First-principles data

Th₂TaOs₅O₂ (I4/mmm, no. 139) / DFT (r2SCAN) / bulk modulus: 201 GPa
perovskite YTiO3 (Pnma) / r2SCAN+U / bulk modulus: 188 GPa [experiment: bulk modulus 163 GPa (GdFeO3-type perovskite, isothermal, from high-pressure compression)]
NiRhTe₄ (P2₁/c, no. 14) / DFT (r2SCAN) / bulk modulus: 78 GPa
BiMnO₂F (Cc, no. 9) / r2SCAN+rVV10 / bulk modulus: 68 GPa